Calculations on a surface Hf atom (bonded to 4 F and 4 O; 2.3 Å below the adsorbate-free surface's top heavy atom) beside intact adsorbed N2H4 on fluorinated monoclinic HfO2(-111), with 18.3 F per nm² (coverage 0.76 per nm²) with PBEsol ΔSCF on r²SCAN+rVV10 geometries (remark: its lab check passed, but had no case like this; the surface is metastable, as it has a lower form; its calibration, in a metal, may not carry over; a bond of the surface opens; less sure for a transition metal in a compound) yield an E$_B$(Hf 4f7/2) (adsorbate-free surface E$_{vac}$ = 0, calibrated to one experimental line) of 24.19 eV.